{"compound": "BaMg9Ag3", "space_group": "C2/m", "method": "r2SCAN", "Ba 5d PDOS at EF (states/eV/Ba atom)": 1.65, "Ag 4d PDOS at EF (states/eV/Ag atom)": 0.035}
{"compound": "Cu4SbP10", "space_group": "R3m", "method": "r2SCAN", "Cu 3d PDOS at EF (states/eV/Cu atom)": 0.068, "Sb 5s PDOS at EF (states/eV/Sb atom)": 0.064, "Sb 5p PDOS at EF (states/eV/Sb atom)": 0.95, "P 3p PDOS at EF (states/eV/P atom)": 0.11}
{"compound": "Au₄GaAl", "space_group": "P4/mmm", "method": "r2SCAN", "Au 5d PDOS at EF (states/eV/Au atom)": 0.067, "Ga 4s PDOS at EF (states/eV/Ga atom)": 0.19, "Ga 4p PDOS at EF (states/eV/Ga atom)": 0.28, "Al 3p PDOS at EF (states/eV/Al atom)": 0.24}
{"compound": "YScZn₂", "space_group": "Fm3̄m", "method": "r2SCAN", "Y 4d PDOS at EF (states/eV/Y atom)": 1.11, "Sc 3d PDOS at EF (states/eV/Sc atom)": 1.59, "Zn 3d PDOS at EF (states/eV/Zn atom)": 0.021}
{"compound": "La₂NiRh", "space_group": "Amm2", "method": "r2SCAN", "La 5d PDOS at EF (states/eV/La atom)": 0.66, "La 4f PDOS at EF (states/eV/La atom)": 0.064, "Ni 3d PDOS at EF (states/eV/Ni atom)": 0.21, "Rh 4d PDOS at EF (states/eV/Rh atom)": 0.19}
{"compound": "Pd5B2", "space_group": "C2/c", "method": "r2SCAN", "Pd 4d PDOS at EF (states/eV/Pd atom)": 0.24, "B 2p PDOS at EF (states/eV/B atom)": 0.27}
{"compound": "Ti4GaSi", "space_group": "P4/mcc", "method": "r2SCAN", "Ti 3d PDOS at EF (states/eV/Ti atom)": 0.90, "Ga 4s PDOS at EF (states/eV/Ga atom)": 0.012, "Ga 4p PDOS at EF (states/eV/Ga atom)": 0.26, "Si 3p PDOS at EF (states/eV/Si atom)": 0.11}
{"compound": "BaAg₃In₂", "space_group": "P6/mmm", "method": "r2SCAN", "Ba 5d PDOS at EF (states/eV/Ba atom)": 1.18, "Ag 4d PDOS at EF (states/eV/Ag atom)": 0.052, "In 5s PDOS at EF (states/eV/In atom)": 0.098, "In 5p PDOS at EF (states/eV/In atom)": 0.53}
{"compound": "Sc₂Ag₄In", "space_group": "R3̄m", "method": "r2SCAN", "Sc 3d PDOS at EF (states/eV/Sc atom)": 0.92, "Ag 4d PDOS at EF (states/eV/Ag atom)": 0.039, "In 5s PDOS at EF (states/eV/In atom)": 0.017, "In 5p PDOS at EF (states/eV/In atom)": 0.30}
{"compound": "Co₂PuI₈", "space_group": "P1̄", "method": "r²SCAN+U+rVV10", "Co 3d PDOS at EF (states/eV/Co atom)": 0.039, "Pu 6d PDOS at EF (states/eV/Pu atom)": 0.018, "Pu 5f PDOS at EF (states/eV/Pu atom)": 2.80, "I 5p PDOS at EF (states/eV/I atom)": 0.41}
{"compound": "Li₂TaO₃", "space_group": "Immm", "method": "r2SCAN", "Ta 5d PDOS at EF (states/eV/Ta atom)": 0.87, "O 2p PDOS at EF (states/eV/O atom)": 0.070}
{"compound": "UCr2Si2", "space_group": "I4/mmm", "method": "r2SCAN", "U 6d PDOS at EF (states/eV/U atom)": 0.27, "U 5f PDOS at EF (states/eV/U atom)": 2.74, "Cr 3d PDOS at EF (states/eV/Cr atom)": 0.38, "Si 3p PDOS at EF (states/eV/Si atom)": 0.10}
{"compound": "PdCu₄", "space_group": "P4₂/m", "method": "r2SCAN", "Pd 4d PDOS at EF (states/eV/Pd atom)": 0.24, "Cu 3d PDOS at EF (states/eV/Cu atom)": 0.11}
{"compound": "Ni₃Pt", "space_group": "P6₃/mmc", "method": "r2SCAN", "Ni 3d PDOS at EF (states/eV/Ni atom)": 0.98, "Pt 5d PDOS at EF (states/eV/Pt atom)": 0.35}
{"compound": "La₂WN₃", "space_group": "Immm", "method": "r2SCAN", "La 5d PDOS at EF (states/eV/La atom)": 0.37, "La 4f PDOS at EF (states/eV/La atom)": 0.074, "W 5d PDOS at EF (states/eV/W atom)": 0.91, "N 2p PDOS at EF (states/eV/N atom)": 0.13}
{"compound": "RhCu₅", "space_group": "C2/m", "method": "r2SCAN", "Rh 4d PDOS at EF (states/eV/Rh atom)": 0.88, "Cu 3d PDOS at EF (states/eV/Cu atom)": 0.15}
{"compound": "TaBS", "space_group": "P3̄m1", "method": "r²SCAN+rVV10", "Ta 5d PDOS at EF (states/eV/Ta atom)": 0.33, "B 2p PDOS at EF (states/eV/B atom)": 0.043, "S 3p PDOS at EF (states/eV/S atom)": 0.076}
{"compound": "V₅Sb", "space_group": "Cmmm", "method": "r2SCAN", "V 3d PDOS at EF (states/eV/V atom)": 0.79, "Sb 5s PDOS at EF (states/eV/Sb atom)": 0.016, "Sb 5p PDOS at EF (states/eV/Sb atom)": 0.064}
{"compound": "Ag₄Au₇Ga", "space_group": "P1̄", "method": "r2SCAN", "Ag 4d PDOS at EF (states/eV/Ag atom)": 0.040, "Au 5d PDOS at EF (states/eV/Au atom)": 0.072, "Ga 4s PDOS at EF (states/eV/Ga atom)": 0.070, "Ga 4p PDOS at EF (states/eV/Ga atom)": 0.40}
{"compound": "MgIn", "space_group": "P4/mmm", "method": "r2SCAN", "In 5s PDOS at EF (states/eV/In atom)": 0.097, "In 5p PDOS at EF (states/eV/In atom)": 0.42}
{"compound": "AuF", "space_group": "Pnma", "method": "r²SCAN+rVV10", "Au 5d PDOS at EF (states/eV/Au atom)": 0.063, "F 2p PDOS at EF (states/eV/F atom)": 0.020}
{"compound": "MgAg₄Zn₃", "space_group": "Pmm2", "method": "r2SCAN", "Ag 4d PDOS at EF (states/eV/Ag atom)": 0.036, "Zn 3d PDOS at EF (states/eV/Zn atom)": 0.004}
{"compound": "Ba2MnPt4Ga3", "space_group": "P-4m2", "method": "r2SCAN", "Ba 5d PDOS at EF (states/eV/Ba atom)": 0.40, "Mn 3d PDOS at EF (states/eV/Mn atom)": 0.21, "Pt 5d PDOS at EF (states/eV/Pt atom)": 0.27, "Ga 4s PDOS at EF (states/eV/Ga atom)": 0.081, "Ga 4p PDOS at EF (states/eV/Ga atom)": 0.47}
{"compound": "BaZnSi₂", "space_group": "Pnma", "method": "r2SCAN", "Ba 5d PDOS at EF (states/eV/Ba atom)": 0.17, "Zn 3d PDOS at EF (states/eV/Zn atom)": 0.005, "Si 3p PDOS at EF (states/eV/Si atom)": 0.14}